First-principles data

r2SCAN predicts that Hg4STe3 [Cm] has a volume of 33.1 Å³ per atom. PET-OMat-S (machine-learned potential) predicts that LiMgSb [P6₃mc, #186] has a formation energy per atom of -0.49 eV atom⁻¹. r2SCAN+D3(BJ)-ATM gives Cu₂HgSnSe₃Te [Cm, #8] (-1.5% (010) biaxial strain) a N(E) within ~0.2 eV of EF of 0.064 states/eV per atom, an E_strain of 3.533 meV/atom and an average in-plane normal stress (+ tensile, − compressive) of -1.461 GPa. TPSS gives CaMg₅Ge₂O₂ [Imm2, #44] (remark: doubtful: it includes the strain energy of another functional's geometry) a formation energy per atom of -1.21 eV atom⁻¹.